crystal & symmetry & system & theory & remark & result \\
\hline
orthorhombic Zn$_3$CdSe$_4$ & Amm2, #38 & - & PBEsol & doubtful: the k-mesh, or the interpolation on it, may be too coarse & reflectance R at λ = 589 nm 24.33 %; n(589 nm) 2.927; optical extinction coefficient at a wavelength of 589 nm 0.224 \\
orthorhombic TiNb$_3$Mo$_4$ & Pmmm, #47 & Ta$_{\mathrm{Nb}}$ center (site 1 of 2), 1 of 12 replaced & r2SCAN & - & electronic DOS in a window of about ±0.4 eV centered on the Fermi energy 0.940 states/eV per atom \\
cubic TiRhCoZn & F$\bar{4}$3m, #216 & - & PBEsol & - & lowest q = 0 optical phonon frequency ν$_{opt}$ (minus sign if imaginary) 217.1 cm-1 \\
tetragonal RhAl$_3$ & P4$_2$/mnm, #136 & neutral V$_{\mathrm{Rh}}$ center, 32-atom supercell, Rh-rich conditions & PBEsol & - & formation enthalpy 2.82 eV \\
orthorhombic Sc$_7$Co$_2$Se$_2$(010) surface & Imm2, #44 & film 20.7 angstroms in thickness & optPBE-vdW & - & work function φ 3.92 eV \\
RhBr3 & C2/m & sheet, 2 layers & r²SCAN+D3(BJ) & - & calculated E$_g$^dir 1.646 eV \\
monoclinic W$_3$SnS$_4$Se$_4$ & Pm, #6 & neutral V$_{\mathrm{Se}}$ center (site 1 of 4), supercell of 24 atoms & rev-vdW-DF2 & - & electronic DOS in a window of about ±0.4 eV centered on the Fermi energy 0.194 states/eV per atom \\
trigonal Mg$_6$PtAg$_2$ & P$\bar{3}$m1, #164 & - & r²SCAN+SOC & - & electronic DOS in a window of about ±0.2 eV centered on the Fermi energy 0.278 states/eV per atom \\
triclinic NaBH$_3$(010) surface & P$\bar{1}$, #2 & film 12.7 angstroms in thickness & r2SCAN & - & E$_{vac}$ − E$_{CBM}$ 0.39 eV \\
WB4 & Immm & - & RPA@r²SCAN & - & enthalpy of formation -0.10 eV atom⁻¹ \\
triclinic BSeS & P$\bar{1}$, #2 & Sb$_{\mathrm{Se}}$ center, 1 of 12 replaced & r²SCAN+D3(BJ)-ATM & - & total spin magnetic moment of the cell 1 μB; largest single-site spin moment (m$_{max}$) 0.178 μB \\
rhombohedral Pd$_2$Te$_3$ & R$\bar{3}$c, #167 & - & optB88-vdW & - & electronic DOS in a window of about ±0.4 eV centered on the Fermi energy 0.524 states/eV per atom \\
tetragonal YRhPtSi$_2$ & P4/nmm, #129 & neutral V$_{\mathrm{Y}}$ center, supercell size: 40 atoms, reference: pure elements & WC & doubtful: it includes the strain energy of another functional's geometry & formation enthalpy 4.69 eV \\
MoRu2Si & P4/mmm & neutral Mo vacancy, 32-atom cell, from the pure elements & PBEsol & - & formation enthalpy 3.11 eV \\
YCuP & - & (11-20) film, ~8 Å thick, indexed on the ordered crystal's axes, outermost Cu replaced by Ag & r2SCAN & - & work function φ 4.31 eV \\
tetragonal CrGeO$_4$ & I4$_1$md, #109 & - & PBEsol & - & bulk modulus B$_0$ 248 GPa \\